Calculated properties

interstitial-type H defect near the boundary of non-crystalline ZrO2 on non-crystalline Al2O3, 1.6 Å inside a-ZrO2 from interface 2, coordinated by 1 O (q = +1) or 2 Zr (q = -1) by HISS (remark: one site in one model; its depth differs with its charge; the same calculation in HSE06 missed its lab check) → transition level above valence band of amorphous ZrO2 (+1/-1) 4.12 eV
HfSSe (S-Hf-Se from the bottom) on SnS2 bilayer in AbC AbC stacking, stacking listed bottom to top, anions in uppercase, layers strained to a common in-plane lattice constant by HSE06 on r²SCAN+rVV10 geometries (remark: not checked against measurements) → valence band maximum relative to the vacuum above (at Γ) -6.333 eV, share of the valence band maximum on layer 1 from the bottom 0.00 %, share of the valence band maximum on layer 2 from the bottom 100 %, conduction band minimum relative to the vacuum above (at M) -5.039 eV, share of the conduction band minimum on layer 1 from the bottom 56 %, share of the conduction band minimum on layer 2 from the bottom 44 %
W-doped InGaZnO4 (R3m, 4% of In sites, 4.9×10²⁰ cm⁻³), Ga and Zn in separate layers, periodic neutral dopants, undoped r2SCAN lattice, site symmetry 3m, no SOC by TASK on r²SCAN geometries (remark: not checked against measurements; dopant states pin the Fermi level, so the carrier count is an estimate) → share of the conduction band edge on W 14 %, spin splitting of the conduction band edge (minority minus majority) 0.086 eV
near-interface Ga dangling bond (three N neighbours) with an extra H, Si3N4 on polar-face GaN, 0.6 Å from the Si3N4/Ga-face GaN(0001) interface (interface 1), on the GaN side by DFT-HSE06 (remark: one site in one model; a lower structure may be missing; the passivant doesn't stay bonded at the defect; the defect moves or rebonds away from this site; not checked against measurements) → binding energy (positive if bound) relative to a free H atom (Fermi level at the CBM of GaN) 3.32 eV
atomic Si adsorbed on Si-terminated Mo3Si(110) precovered with 11.8 O per nm², supercell area of 1.35 nm² by rev-vdW-DF2 (remark: this method missed its lab check on clean surfaces; the surface itself rearranges; the layer rearranges into a higher form than its reference, and a lower one may exist; the layer has a lower arrangement that the search missed) → formation energy (against SiH4(g) and H2(g)) 0.05 eV, change in adsorption energy from the clean surface (positive if weaker) 0.63 eV
diamond(001)-2x1, H-covered except at the site, reaction PH3(g) → PH2* + H* (dissociative adsorption) at the two atoms of one dimer (bare C and bare C), 1.01 nm² supercell by rev-vdW-DF2//r²SCAN+rVV10 (remark: r2SCAN+rVV10 missed its lab check on barriers; a lower path may exist) → activation barrier (from the adsorbed state) 0.28 eV, transition-state energy (relative to the separated reactants) 0.06 eV, reverse barrier 3.05 eV, overall barrier (largest rise from any state to a later one) 0.28 eV
AlI3 on the Al/Rh-terminated (110) surface of RhAl at an initial Cl coverage of 5.9 atoms nm⁻², supercell area of 1.01 nm² by rev-vdW-DF2 (remark: an adsorbate has partly split; a ligand has nearly left the adsorbed molecule) → shortest bond from adsorbate Al to surface Rh 2.59 Å, shortest bond from adsorbate Al to surface Al 2.87 Å, shortest bond from adsorbate I to surface Rh 2.80 Å, shortest bond from adsorbate I to surface Al 2.81 Å, longest Al-I bond length within the adsorbate 3.17 Å
Si(110), with one H on each top Si atom, etch step (*Si)(*SiH)2Si(NH2) + HF(g) → (*Si)(*SiH)SiF(NH2) + *SiH2 (HF breaking the Si-Si chain bond), 1.25 nm² cell by HSE06-D3(BJ)//r²SCAN+rVV10 with a CCSD(T) cluster correction (remark: r2SCAN+rVV10 missed its lab check on barriers) → activation barrier (from the adsorbed state) 2.31 eV, transition-state energy (relative to the separated reactants) 1.87 eV, reverse barrier 1.93 eV
amorphous hydrogenated silicon carbide (a-SiC:H) containing 42 at.% hydrogen (Si40C44H60 model), reaction Si-CH3 + H2S → Si-SH + CH4 of one molecule with one Si-CH3 bond, at one 1.89 Å bond picked for a low product, with the attacked Si bonded to 4 C, and the leaving C to 3 H and 1 Si at angles of 104°, 109° and 122° to the bond by r²SCAN on r²SCAN+rVV10 geometries (remark: not checked against measurements; the glass is a bond-switching model) → energy of the molecule beside the bond before it reacts (relative to the free gas and the empty glass) 0.30 eV
amorphous Sc2O3 network, one triplet O2 molecule, at rest in the lowest-energy site of one cell, centered 2.09 Å from the nearest atom of the pristine glass, shortest O–O contact 2.22 Å by r²SCAN+rVV10 (remark: a learned potential made the glass; the search can miss sites where the gas takes an electron or reacts; the gas is partly an ion, which semilocal DFT favours; some of the gas's spin passes to the glass) → Bader charge of the molecule -0.60 e, share of the free molecule's spin that stays on it 0.65, bond length in the molecule 1.306 Å, largest displacement of an atom of the glass 0.40 Å, strain energy of the glass 0.76 eV
amorphous Si2N2O network, reaction Si-O + CH3OH → Si-OCH3 + H-O of one molecule with one Si-O bond, at one 1.63 Å bond picked for a low transition state and for a low product, with the attacked Si bonded to 3 O and 1 N, and the leaving O to 2 Si at an angle of 120° to the bond, with the molecule beside it, before it reacts by r²SCAN+rVV10 (remark: a learned potential made the glass) → Bader charge of the attacked Si 3.22 e, Bader charge of the leaving O -1.63 e, Bader charge of the molecule's O -1.33 e, Bader charge of the transferred H 0.68 e
substitutional S at the N dangling-bond site (two Si back-bonds) close to the interface of Si3N4 and Si(001), distance from interface 1 into the amorphous Si3N4: 0.4 Å by DFT-HSE06 (remark: one site in one model; the defect moves or rebonds away from this site; its depth differs with its charge; not checked against measurements) → passivation reaction energy (negative if exothermic) exchanging atoms with orthorhombic S8 and N2 molecules (Fermi level at mid-gap of Si) 0.62 eV
polar orthorhombic (Pca21) Hf0.25Zr0.75O2 with Ti on 3.12% of the cation sites, stress-free, one quasi-random Zr24Hf7TiO64 cell, uniform polarization reversal through the tetragonal structure by DFT (LDA) (remark: the same calculation in r2SCAN+rVV10 missed its lab check; real films switch at far lower fields) → intrinsic coercive field from the path's steepest slope (forward) 12.3 MV/cm, intrinsic coercive field from the path's steepest slope (backward) 11.9 MV/cm
amorphous HfO2 with one added Au atom, charge state q = -1, electron chemical potential at midgap, average over the cells' most stable sites by DFT-r2SCAN (remark: not checked against measurements; a learned potential made the glass; the glass settled further in some cells) → solution energy (against bulk Au) 2.57 eV, solution energy (against a free Au atom) -0.86 eV
4H-SiC in P63mc, B on Si's site next to vanadium (V, which isn't a vacancy) on Si's site, 4H polytype, charge -1, spin 1/2, on the hexagonal site of Si and the quasi-cubic site of Si, about C1 symmetry, nucleus: V with 4 C at 1.95 to 2.02 Å, part of the defect and with the most spin by r²SCAN on HSE06 geometries (remark: transition-metal guests' couplings missed their lab check; the orbital term is left out, and may be large) → isotropic ⁵¹V hyperfine coupling a -11.6 MHz, axial ⁵¹V hyperfine coupling b (A∥ = a + 2b) -75.8 MHz
CaO in Fm-3m, (211) surface, 15.6 Å slab, with a stepped cut in a cell of 6.78 × 8.30 Å by DFT-r2SCAN (remark: on a k-mesh that may miss the band edges) → calculated band gap of the slab (with its surface states) 2.60 eV
Zn/Ge co-doped rocksalt AlN with 16.7% Zn and 16.7% Ge on the cation sites, fully relaxed, single Al32Zn8Ge8N48 SQS by HSE06 on r²SCAN+rVV10 geometries (remark: the same calculation in r2SCAN+rVV10 missed its lab check) → energy relative to the wurtzite phase 501.2 meV per formula unit
third intermediate in the aqueous cleavage of the Zr-O bond of ZrF3-OSi(OH)3 (a cluster model of a silicate of Zr) by HF2⁻, 3 further explicit waters, etchant at 1 mol/L, a path on which the metal first binds the new group; at this point: with the bond whole and a new group other than water on the metal by ωB97M-V/SMD//B3LYP-D4 → Zr-O Wiberg bond order (bond to the leaving group) 0.31, intrinsic atomic orbital charge on the central Zr 1.90 e, intrinsic atomic orbital charge on the leaving O -0.88 e
Al_4 adsorbed on pristine rutile TiO2(110), unreacted with the surface by DFT-PBEsol (remark: the same calculation in r2SCAN+rVV10 missed its lab check; an atom lies within the surface; the lowest form lies wholly beneath the top layer; the two forms lie at unlike depths, so it's no preference of shape; depends on the slab's thickness) → energy of the heaped or upright form less the flat-lying form 3.12 eV
a-InGaZnO4 terminated by OH at an areal density of 6.9 nm⁻², band of the O-H stretch of weakly hydrogen-bonded OH bonded to Ga and W (one mode per cell) at the reacting site before the step O-WF5* + H2O → O-WF4(OH)* + HF (earlier: WF6 binds at O-H and loses F as HF), 1.2 nm² surface cell by rev-vdW-DF2 (remark: not checked against measurements; one small patch, and a learned potential made the glass) → infrared intensity (per cell, field normal to the surface) 45 km/mol
bare Cu(100), ordered monolayer of the alkyne C8H6 (R-C≡CH → RCC* + ½ H2, R = phenyl), 4.51 molecules per nm², 2 per cell by r²SCAN+rVV10 on rev-vdW-DF2 geometries (remark: not checked against measurements) → reaction energy per molecule (from the uncoated surface and the gas, negative if favourable) -1.78 eV, work function of the uncoated surface 4.65 eV
elementary step *SiClF → *SiCl + *F on tetragonal-phase MoSi2(110) with mixed Mo/Si termination by harmonic transition-state theory on RPBE//rev-vdW-DF2 → log10 of the forward rate constant in s⁻¹ (200 °C) 4.4, log10 of the forward rate constant in s⁻¹ (300 °C) 5.9, log10 of the forward rate constant in s⁻¹ (400 °C) 7.0, log10 of the backward rate constant in s⁻¹ (300 °C, per site at unit coverages) 7.0
bare Ir(111), band of the Ir-Si stretch of Si bonded to three C and Ir (mixed with the skeletal bend at Si bonded to three C and Ir; one mode per cell) at the reacting site before the step Cl* + SiMe3* → SiMe3Cl (earlier: SiMe3Cl dissociates at its bond to Cl), 1.0 nm² cell by rev-vdW-DF2 (remark: not checked against measurements) → infrared intensity (per cell, field normal to the surface) 13 km/mol
rhombohedral LaAlO3 in R-3c, F on O's site next to a vacancy of Al, in its lowest form at each charge by DFT-HSE06 (remark: rough, as the host's stress is far from linear; not checked against measurements) → change in formation energy at a hydrostatic volume change of -1.5% (charge -2, Fermi level at the valence band top) 128 meV, change in formation energy at a hydrostatic volume change of +1.5% (charge -2, Fermi level at the valence band top) -144 meV, change in formation energy at +2% biaxial strain in the (001) plane (charge -2, Fermi level at the valence band top) -568 meV, change in formation energy at -1% strain under uniaxial stress along [100] in the most favourable orientation (charge -2, Fermi level at the valence band top) -147 meV, change in formation energy at +1% strain under uniaxial stress along [100] in the most favourable orientation (charge -2, Fermi level at the valence band top) -127 meV